First-principles data

When the Σ67 (972) CSL boundary with symmetric tilt about [-111] in FCC aluminum is calculated with r2SCAN meta-GGA (remark: not checked against measurements), the work of separation to the crystal's plain, relaxed faces is 1.60 J/m² and the work of cleaving the perfect crystal on the boundary's planes is 2.23 J/m². When a Ga atom (bonded to 4 O; 2.77 Å from the defect) at an O vacancy holding one H (charge -1; as H on metal; the missing O was bonded to 2 Ga and 1 Zn; nearest metals Ga at 1.8 Å, Zn at 2.0 Å, Ga at 2.8 Å, Zn at 3.1 Å and Zn at 3.6 Å) in a-InGaZnO<sub>4</sub> at a low density of 5.24 g/cm³ is calculated with LAK on r²SCAN geometries (remark: such values missed their lab check; a learned potential made the glass; it may ionize in a larger cell; metals trap two of the electrons, and in HSE06 such forms are almost never as stable as charge +1), the quadrupole coupling C_Q of ⁷¹Ga is 30.9 MHz. When the gas-phase dissociative ionization e⁻ + ReO2Cl3 → ReO2Cl2 + Cl⁺ + 2 e⁻ is calculated with B2GP-PLYP-D3(BJ)//ωB97X-D3(BJ) (remark: not checked against measurements), the thermochemical threshold energy at 0 K is 15.05 eV. We ran HSE06 hybrid DFT on the vacancy-oxygen pair (V<sub>Ga</sub>–O<sub>N</sub>) in wurtzite GaN (space group #186) (charge -1, spin 1/2, about C1 symmetry, nucleus: Ga with 4 N at 1.92 to 1.95 Å, 1.92 Å from the atom with the most spin) (remark: the isotropic part lacks core polarization) and found that its principal ⁶⁹Ga hyperfine value (smallest in size) is -102 MHz, its principal ⁶⁹Ga hyperfine value (middle in size) is -105 MHz and its principal ⁶⁹Ga hyperfine value (largest in size) is -106 MHz. We ran GGA-PBEsol on wurtzite GaN with Y on 33.3% of the cation sites (stress-free, one quasi-random Ga32Y16N48 cell) (remark: the same calculation in r2SCAN+rVV10 missed its lab check) and found that its optical permittivity perpendicular to c is 6.57 and its optical permittivity along c is 6.65. When In<sub>4</sub>La<sub>3</sub>Ge (space group #140) (r2SCAN-relaxed structure) is calculated with LAK + Boltzmann transport with a constant mean free path (remark: the same calculation in r2SCAN missed its lab check; the mean Hall coefficient's sign depends on the scattering that is assumed), the ordinary weak-field Hall coefficient at 295 K (negative if electron-like) (field along a) is -0.970 ×10⁻¹⁰ m³/C, the ordinary weak-field Hall coefficient at 295 K (negative if electron-like) (field along c) is 6.23 ×10⁻¹⁰ m³/C and the ordinary weak-field Hall coefficient at 295 K (negative if electron-like) (averaged over directions) is 1.43 ×10⁻¹⁰ m³/C. When the reaction CO* → C* + O* on Al-terminated θ-CuAl2(001) is calculated with rev-vdW-DF2 (remark: not checked against measurements), the reaction energy (each species adsorbed separately) is -2.10 eV. We ran HSE06+rVV10 on r²SCAN+rVV10 geometries on single Sb atom on freestanding pristine monolayer 1T-TiS<sub>2</sub> (remark: the same calculation in r2SCAN+rVV10 missed its lab check) and found that its binding energy (at its deepest site, against the free atom, positive if bound) is 1.28 eV and its energy relative to the free atom (at the transition state for passing through) is 1.79 eV. We ran LAK on SnPtY (space group #62) (r²SCAN geometry, b < a < c setting) and found that its mean Fermi velocity is 5.94 ×10⁵ m/s. We ran HSE06 on r²SCAN geometries on an O atom (bonded to 2 In and 2 Ga; to 1 In and 2 Ga without the defect; 3.30 Å from the defect) at interstitial H (charge -1; as H on metal; nearest metals In at 1.7 Å, Ga at 2.5 Å, Ga at 2.6 Å, Ga at 3.3 Å and Ga at 3.3 Å) in In-Ga-Zn oxide (amorphous, 2:2:1 metal atomic ratio) (remark: such values missed their lab check; a learned potential made the glass; the structure isn't a minimum in HSE06; usually not the lowest form at this charge) and found that its quadrupole coupling C_Q of ¹⁷O is -2.85 MHz. We ran r²SCAN with HSE06 band edges on the platinum interstitial in diamond cubic Si (space group #227) (remark: a lower state may be missing; a further charge may be stable) and found that its only stable charge is 0.00 e. We ran r²SCAN+rVV10 on a surface O atom (bonded to H, and to Si of the adsorbate; donating an H bond to O; 0.9 Å below the adsorbate-free surface's top heavy atom) beside reacted SiCl2 (turned into Cl2HOSi (with OH from the slab, on Al)) on amorphous Al2O3 with 7.2 OH per nm² (coverage 0.90 per nm²) (remark: one small patch, and a learned potential made the glass; the surface is metastable, as it has a lower form; other products may be lower) and found that its bond length O-H is 0.97 Å, its bond length O-Si (to the adsorbate) is 1.66 Å and its hydrogen-bond length from H to its acceptor (donated to O) is 2.11 Å. When Ru (space group #194) (stretched along [2-1-10] with all other stress components relaxed to a constant 8 GPa hydrostatic pressure, stress and strain in excess of their hydrostatic values) is calculated with RPBE, the true tensile stress (at 1% tensile strain) is 4.80 GPa, the true tensile stress (at 2.5% tensile strain) is 11.2 GPa, the true tensile stress (at 5% tensile strain) is 20.0 GPa, the true tensile stress (at 7.5% tensile strain) is 26.0 GPa, the true tensile stress (at 10% tensile strain) is 29.6 GPa and the true tensile stress (at 12.5% tensile strain) is 30.4 GPa. When the gas-phase dissociation NbO(OH)3 → Nb(OH)3 + O is calculated with CCSD(T)//ωB97X-D3(BJ) (remark: not checked against measurements; a ground state's spin is unsure), the bond dissociation energy at 0 K is 7.91 eV. When the aqueous cleavage of the Si-Si bond of SiH2(OH)-Si(OH)3 (a cluster model of silicon) by HF (3 further explicit waters, etchant at 1 mol/L, associative path) is calculated with r²SCAN-D4/SMD//B3LYP-D4 (remark: this method missed its lab check), the Gibbs energy of the reactant complex relative to the separated reactants (25 °C) is 2.1 kJ/mol, the Gibbs energy of the first transition state relative to the separated reactants (Si-F forms and 2 H transfers, 25 °C) is 64.5 kJ/mol, the Gibbs energy of the first intermediate relative to the separated reactants (adduct, 25 °C) is 44.4 kJ/mol, the Gibbs energy of the second transition state relative to the separated reactants (Si-Si breaks, 25 °C) is 87.0 kJ/mol, the Gibbs energy of the second intermediate relative to the separated reactants (with the bond broken and a new group on the center, 25 °C) is 67.4 kJ/mol and the Gibbs energy of the product complex relative to the separated reactants (25 °C) is -120.3 kJ/mol. We ran transition-state theory on r²SCAN+rVV10 on MoCl5 adsorbed on a full inhibitor layer of butylphosphonic acid (bound by BuPO3H2 → PC4H10O3* + ½ H2; 5.9 per nm²), less one molecule per cell, on bare Mo(110) (1.54 nm² cell) (remark: not checked against measurements; each molecule is taken to wait as the bound ion; the adsorbed precursor is ionized, so this holds only at about one per cell; the reference layer relaxed to a lower form; with estimated vibrations) and found that its Arrhenius activation energy of molecular desorption (400 °C) is 2.17 eV, its log10 of the prefactor of molecular desorption in s⁻¹ (400 °C) is 16.8, its log10 of the rate constant of molecular desorption in s⁻¹ (250 °C) is -4.1, its log10 of the rate constant of molecular desorption in s⁻¹ (400 °C) is 0.6 and its log10 of the rate constant of molecular desorption in s⁻¹ (550 °C) is 3.6. We ran r²SCAN ΔSCF on r²SCAN+rVV10 geometries on a surface Ti atom (bonded to 7 Si, and to N and Ta of the adsorbate; 0.1 Å above the adsorbate-free surface's top heavy atom) beside reacted Ta(NtBu)(NEt2)3 (split into C12H29N3Ta (on Si and Ti) and C4H10N (on Si and Ti)) on bare C54-phase TiSi<sub>2</sub>(001) (adsorbed at an areal density of 0.64/nm²) (remark: its lab check passed, but had no case like this; the thin slab distorts; the surface is metastable, as it has a lower form; other products may be lower) and found that its core-level Ti 2p3/2 binding-energy shift (relative to the substrate's own line) is 0.56 eV, its initial-state part of the Ti 2p3/2 shift (relative to the substrate's own line) is 0.90 eV and its final-state (screening) part of the Ti 2p3/2 shift (relative to the substrate's own line) is -0.34 eV. When wurtzite AlN with Sc on 16.7% of the cation sites ((0001) film at 0% biaxial strain, one quasi-random Al40Sc8N48 cell) is calculated with r²SCAN+rVV10 (remark: not checked against measurements), the lattice constant a is 3.180 Å and the lattice constant c is 4.997 Å. When planar-constrained hexagonal h-AlN with 8.33% of the cations replaced by In (lattice-matched in plane to wurtzite (0001), biaxially strained by +1%, one SQS supercell (Al<sub>44</sub>In<sub>4</sub>N<sub>48</sub>)) is calculated with r²SCAN+rVV10 (remark: not checked against measurements), the energy relative to the wurtzite film is 397.4 meV per formula unit. When an isolated pair of neutral V atoms (lowest electronic state found, the interaction energy over the bare nuclei's repulsion) is calculated with scalar-relativistic r²SCAN (remark: not checked against measurements), the screening function (0.5 Å apart) is 0.0656, the screening function (0.6 Å apart) is 0.0415 and the screening function (0.7 Å apart) is 0.0257. When gaseous MoO2Cl2(OMe2) (name: dichloro(dimethyl ether)dioxomolybdenum) is calculated with ωB97M-V//ωB97X-D3(BJ) (remark: not checked against measurements), the vertical ionization energy is 10.96 eV, the adiabatic ionization energy (the cation is in loosely held pieces) is 9.79 eV, the vertical electron affinity is 1.48 eV, the adiabatic electron affinity (the anion is in loosely held pieces) is 2.55 eV and the anion vertical detachment energy (the anion is in loosely held pieces) is 3.49 eV. We ran r²SCAN+rVV10 on the etch step (*O)2SiF2 + H2S(g) → (*O)SiF2(SH) + *OH (H2S breaking the Si-O back bond; once the site has reacted with 1 HF) on low-cristobalite SiO<sub>2</sub>(101) carrying 4.9 single silanol (≡Si–OH) sites per nm² (cell area 1.63 nm²) (remark: not checked against measurements) and found that its adsorption energy before reaction (negative if bound) is -0.49 eV, its reaction energy (from the separated reactants to the product) is 0.41 eV and its reaction energy (from the separated reactants to the product, at the best site found) is 0.29 eV. When an O atom (of a hydroxyl; neighbours In at 2.18 Å (which has 5 O), In at 2.20 Å (6 O), In at 2.25 Å (5 O); H at 0.972 Å; 0.97 Å from the defect) at interstitial H (charge +1; as a hydroxyl; nearest metals In at 2.6 Å, In at 2.6 Å, In at 2.7 Å, In at 3.1 Å and In at 3.3 Å) in amorphous In<sub>2</sub>O<sub>3</sub> is calculated with LAK with a full core hole on r²SCAN geometries (remark: such values missed their lab check; a learned potential made the glass), the shift of the onset of the O K-edge absorption (relative to the same atom without the defect) is 2.30 eV and the shift of the centroid of the O K-edge absorption (relative to the same atom without the defect) is 1.04 eV. When an O atom (neighbours Ga at 1.87 Å (which has 4 O), Zn at 1.89 Å (4 O), Zn at 1.96 Å (3 O); 2.84 Å from the defect) at an O vacancy (charge +1; the missing O was bonded to 1 In and 2 Zn; nearest metals Zn at 1.8 Å, In at 1.9 Å, Zn at 1.9 Å, Zn at 2.9 Å and In at 3.0 Å) in In-Ga-Zn oxide (amorphous, 1:1:4 metal atomic ratio) is calculated with HSE06 on r²SCAN geometries (remark: a learned potential made the glass; this form is never the stable one in HSE06), the net s spin on the atom (in its PAW sphere) is 0.004 electrons and the net p spin on the atom (in its PAW sphere) is 0.060 electrons.